Calculations on N4 Si3 [P63/m, no. 176] (β-Si3N4 structure, uniaxial compression along [0001], all other stress components relaxed) with r²SCAN (remark: past the first instability in r2SCAN) yield a volume change (at 12% compressive strain) of -8.5 %, a volume change (at 14% compressive strain) of -10.0 %, a volume change (at 16% compressive strain) of -11.7 %, a volume change (at 18% compressive strain) of -13.2 %, a volume change (at 20% compressive strain) of -15.1 % and a volume change (at 22% compressive strain) of -16.6 %. With ωB97M-V//ωB97X-D3(BJ), we obtain for gaseous Al(NH2) (name: amidoaluminium) a Al 3s share of the orbital emptied by vertical ionization of 65 %, a Al 3p share of the orbital emptied by vertical ionization of 15 %, a N 2p share of the orbital emptied by vertical ionization of 9 %, a N 2s share of the orbital emptied by vertical ionization of 4 % and a root-mean-square radius of the orbital emptied by vertical ionization of 1.6 Å.